Simulation summary

Calculations on a neutral Si vacancy in SnSi4C5 (I-4) (30-atom supercell) with DFT (PBEsol) yield a mean outward shift of the defect site's first shell of neighbours of 0.213 Å and a largest shift of a host atom of 0.233 Å.

With DFT-LDA, we obtain for a neutral Zn-on-Mg antisite in MgCdHgZnTe4 (I-4) (32-atom cell) a mean outward shift of the defect site's first shell of neighbours of -0.122 Å and a largest shift of a host atom of 0.123 Å.

Calculations on neutral antisite C on the N sublattice in TiHfCN (P4/mmm) (+0.5% biaxial epitaxial strain on (001) (ordered-phase indexing), 32-atom simulation cell) with DFT (PBE) yield a mean outward shift of the defect site's first shell of neighbours of -0.015 Å and a largest shift of a host atom of 0.056 Å.

Calculations on a neutral H vacancy in fluorite-type NbH2 (24-atom supercell) with DFT (PBE) yield a mean outward shift of the defect site's first shell of neighbours of -0.025 Å and a largest shift of a host atom of 0.025 Å.

With r2SCAN meta-GGA, we obtain for a neutral Si vacancy (site 1 of 2) in GeSi3O8 (P2/m) (48-atom supercell) a mean outward shift of the defect site's first shell of neighbours of 0.122 Å and a largest shift of a host atom of 0.184 Å.

With DFT (PBEsol), we obtain for a neutral In vacancy in InGaAl2Sb4 (Pm) (32-atom supercell) a mean outward shift of the defect site's first shell of neighbours of -0.462 Å and a largest shift of a host atom of 0.504 Å.

With DFT (PBE), we obtain for a neutral Ta-on-Mo antisite (next to 8 Al, 3 Cu and 1 Mo) in TaMo2Cu2Al6 (Cm) (33-atom cell) a mean outward shift of the defect site's first shell of neighbours of 0.022 Å and a largest shift of a host atom of 0.064 Å.

With DFT (PBEsol), we obtain for a neutral Zn vacancy in Be3ZnO3Se (Pm) (32-atom supercell) a mean outward shift of the defect site's first shell of neighbours of 0.136 Å and a largest shift of a host atom of 0.303 Å.

With DFT (PBEsol), we obtain for a neutral La vacancy in LaYO3 (P3m1) (30-atom supercell) a mean outward shift of the defect site's first shell of neighbours of 0.298 Å and a largest shift of a host atom of 0.638 Å.

Calculations on a neutral N vacancy (site 3 of 4) in InAl3N4 (Cm) (32-atom supercell) with DFT (PBEsol) yield a mean outward shift of the defect site's first shell of neighbours of -0.056 Å and a largest shift of a host atom of 0.262 Å.

With DFT (PBEsol), we obtain for neutral antisite As on the Al sublattice (site 2 of 2) in GaAl2B2As5 (Imm2) (50-atom supercell) a mean outward shift of the defect site's first shell of neighbours of 0.121 Å and a largest shift of a host atom of 0.140 Å.

With DFT (PBEsol), we obtain for a neutral Si vacancy (site 2 of 7) in Ge3Si7 (Cm) (30-atom cell) a mean outward shift of the defect site's first shell of neighbours of -0.332 Å and a largest shift of a host atom of 0.609 Å.

With DFT (PBEsol), we obtain for a neutral Fe vacancy (site 4 of 4) in Fe7Ni (Cmmm) (32-atom cell) a mean outward shift of the defect site's first shell of neighbours of -0.052 Å and a largest shift of a host atom of 0.062 Å.

Calculations on a neutral La vacancy in LaAuGe (P63mc) (24-atom supercell) with DFT (PBE) yield a mean outward shift of the defect site's first shell of neighbours of -0.039 Å and a largest shift of a host atom of 0.139 Å.

Calculations on neutral antisite Te on the Ge sublattice in GeBiTe2 (R-3m) (28-atom supercell) with DFT (PBEsol) yield a mean outward shift of the defect site's first shell of neighbours of 0.137 Å and a largest shift of a host atom of 0.148 Å.

Calculations on a neutral Sb vacancy (next to 2 Ga and 2 In) in InGa2AlSb4 (Pmm2) (biaxially strained by -1.6% in the (001) plane (tetragonal {001}), cell of 32 atoms) with DFT (PBEsol) yield a mean outward shift of the defect site's first shell of neighbours of -0.221 Å and a largest shift of a host atom of 0.750 Å.